{"compound": "W₃B", "space_group": "Cmcm", "system": "neutral B vacancy, supercell size: 24 atoms", "method": "BEEF-vdW", "DOS within ~0.4 eV of EF [states/eV per atom]": 0.580}
{"compound": "CoPtO₂", "space_group": "R3̄m", "system": "Mg-on-Co substitution, 1 out of 7", "method": "r²SCAN", "DOS within ~0.4 eV of EF [states/eV per atom]": 0.221}
{"compound": "BaRh3Ge2", "space_group": "P6/mmm", "method": "SCAN", "remark": "doubtful", "DOS within ~0.4 eV of EF [states/eV per atom]": 0.369}
{"compound": "In₇N₃P₃As", "space_group": "Cm", "system": "Pb-on-In substitution (site 3 of 7), 1 out of 14", "method": "r2SCAN+SOC", "DOS within ~0.4 eV of EF [states/eV per atom]": 0.127}
{"compound": "ScGe", "space_group": "P2₁/m", "method": "WC", "DOS within ~0.4 eV of EF [states/eV per atom]": 0.526}
{"compound": "SnGeSi4", "space_group": "P3m1", "system": "In substituting for Ge (next to 1 Ge and 3 Si), 1 in 6", "method": "SG4", "DOS within ~0.4 eV of EF [states/eV per atom]": 0.109}
{"compound": "SnTiBa₂S₆", "space_group": "P4mm", "method": "GGA-PBEsol", "DOS within ~0.4 eV of EF [states/eV per atom]": 0.212}
{"compound": "Zn₃RhIr₂Y₃", "space_group": "P6̄2m", "system": "Pd-on-Ir substitution, Pd doping level: 25%", "method": "r²SCAN", "DOS within ~0.4 eV of EF [states/eV per atom]": 0.509}
{"compound": "Zr₆CN₂", "space_group": "P3̄1m", "system": "neutral Zr vacancy, supercell size: 27 atoms", "method": "GGA-PBEsol", "DOS within ~0.4 eV of EF [states/eV per atom]": 0.825}
{"compound": "Sr2Zn7Al", "space_group": "C222", "system": "Na substituting for Sr, 1 in 6", "method": "GGA-PBEsol", "DOS within ~0.4 eV of EF [states/eV per atom]": 0.457}
{"compound": "Ba2Mg3In4Al", "space_group": "P-4m2", "method": "r²SCAN", "DOS within ~0.4 eV of EF [states/eV per atom]": 0.412}
{"compound": "RhTaSi", "space_group": "Pnma", "method": "r²SCAN", "DOS within ~0.4 eV of EF [states/eV per atom]": 0.299}
{"compound": "RuMo₂V₃", "space_group": "P4/mmm", "system": "Co-on-Ru substitution, 1 out of 4", "method": "GGA-PBEsol", "DOS within ~0.4 eV of EF [states/eV per atom]": 0.785, "spin polarization near EF [%]": 5.31, "total spin moment per cell [Bohr magnetons]": 1.299, "highest spin magnetic moment among all atomic sites [Bohr magnetons]": 0.971}
{"compound": "MoTiSSe₃", "space_group": "P6̄m2", "method": "SG4", "DOS within ~0.4 eV of EF [states/eV per atom]": 0.364}
{"compound": "AgPtF₆", "space_group": "R3̄", "system": "neutral F vacancy, supercell size: 32 atoms", "method": "GGA-PBEsol", "DOS within ~0.4 eV of EF [states/eV per atom]": 0.709}
{"compound": "SnIn₃Zn₄Ba₂", "space_group": "P4̄m2", "system": "Li-on-Zn substitution (site 2 of 3), 1 out of 16", "method": "r²SCAN", "DOS within ~0.4 eV of EF [states/eV per atom]": 0.406}